DFT results

Q: What does r²SCAN+rVV10 on rev-vdW-DF2 geometries give for an ordered monolayer of the carboxylic acid C13H23F3O2 (R-COOH → RCOO* + H*, R = 12,12,12-trifluorododecyl, H* on a surface anion) on clean monoclinic HfO2(-111) (remark: not checked against measurements; a small difference, which magnifies errors)?
A: The reaction energy per added molecule (on going from 2.29 to 4.58 per nm², negative if favourable) is -2.4 eV.

Task: estimate the HSE06 result for a-InGaZnO4:O_i (site forming a peroxide in charge state 0, one O bonded to two Ga (1.91 and 2.08 Å), the other to Zn (2.00 Å) and In (2.17 Å)) (remark: a learned potential made the glass; not checked against measurements, and a related check on crystals missed; one site in one model; includes a lasting rearrangement of the glass).
Answer: transition level above valence band (0/-2) 1.38 eV